Simulation summary

Compound & Space group & Functional & Remark & Result \\
\hline
Cs2W(O2)4 & P2_1/c & r2SCAN shifted to the HSE06 gap & - & direct-transition absorption onset at α = 1 × 10⁴ cm⁻¹ 4.33 eV; calculated excess of the optical onset over the energy gap 0.13 eV; direct-transition absorption onset at α = 10 × 10⁴ cm⁻¹ 4.50 eV; absorption coefficient at 589 nm from direct transitions 0.00 per μm; photovoltaic efficiency limit of a 0.5 μm film from direct optical transitions 0.0 % \\
HfV2Al4 & I4/mmm & DFT (r2SCAN) & - & real part of the dielectric function at 633 nm 6.5; absorptive part ε2 of the complex permittivity for 633 nm light 24 \\
NbW6Mo5 & Immm & DFT (r2SCAN) & - & Fermi-level DOS including spin-orbit effects 0.41 per eV per atom \\
RbLuF4 & Cmcm & DFT (r2SCAN) & - & avg. Bader vol. (Rb) 27.0 Å^3; avg. Bader vol. (Lu) 11.9 Å^3; avg. Bader vol. (F) 17.9 Å^3 \\
FeCo2Al8 & Immm & DFT (r2SCAN) & - & formation energy -0.28 eV per atom \\
Pb3Fe2F12 & P-1 & r2SCAN+U & - & atomic volume 14.1 Å³ per atom \\
Rb2Sn3Br8 & C2/m & r2SCAN+rVV10 & - & calculated minimum direct band gap 2.90 eV; calculated band gap with SOC 2.73 eV \\
Rb2BeI4 & P2_1/m & r2SCAN+rVV10 & - & Rb 4p orbital occupancy per atom 6.0; rubidium 4p band centre (filled states only, valence band top at zero) -9.93 eV; I 5p orbital occupancy per atom 5.4; iodine 5p band centre (filled states only, valence band top at zero) -1.18 eV \\
TiCuAuGa & F-43m & DFT (r2SCAN) & - & formation energy -0.28 eV per atom \\
Sc4Ni3Ru & P4/mmm & DFT (r2SCAN) & metallic, and in good metals electrons carry most of the heat & Pugh ratio (K/G) 2.38; longitudinal wave velocity 5.67 km s⁻¹; shear sound velocity 2.94 km s⁻¹; Debye-averaged speed of sound 3.29 km s⁻¹; θD 391 K; minimum phonon thermal conductivity 1.0 W m⁻¹ K⁻¹ \\
MnGaCr2Te6 & R3 & r2SCAN+rVV10 & - & ρλ along the worst axis 102 ×10⁻¹⁶ Ω m²; spin polarization of the current 100 % \\
Ca2Ir3AgSn4 & P-4m2 & DFT (r2SCAN) & - & ωp 3.96 eV; root mean square (RMS) electron velocity on the Fermi surface 4.93 ×10⁵ m/s; resistivity–mean free path product (ρλ) 16.1 ×10⁻¹⁶ Ω m²; minimum plasma energy ħω_p 2.83 eV; largest principal plasma frequency 4.41 eV; best-axis ρλ 13.2 ×10⁻¹⁶ Ω m² \\